| Crystal | Space group | Theory | Remark | Energy of mixing from KLaSn2O6 and KLaZr2O6 in the P4/mmm structure [meV/atom] |
|---|---|---|---|---|
| tetragonal SnZr3La2K2O12 | I4mm, tetragonal | PBE0+D3(BJ)-ATM | doubtful: it includes the strain energy of another functional's geometry | -8.987 |